DFT results

* sulvanite Cu₃VS₄ (No. 215): r2SCAN meta-GGA G 28 GPa, Young modulus 70 GPa
* (100) FeSi₃ surface (No. 11), no spin: r2SCAN meta-GGA surface energy per unit area 1.6 J/m^2
* BaCr2(P2O7)2 (P-1), temperature: 600, mass of: Ba, mass: 24.0: Boltzmann equation in r2SCAN+U, with Ba's mass set to 24 (remark: without scattering by spins) r2SCAN+U phonon thermal conductivity in the b direction at 600 K from the Boltzmann transport equation with one element's atomic mass changed 3.44 W/m-K, phonon thermal conductivity in the c direction at 600 K from the BTE with r2SCAN+U force constants and an artificial mass for one element 3.60 W/m-K
* HfTa3C4 (Pm-3m): Ziman's formula (on r2SCAN's electron-phonon coupling, with PBEsol's spin-orbit correction) (1/ρ)(dρ/dT) of the phonon-limited resistivity at 300 K in r2SCAN with any SOC correction 0.394 % per K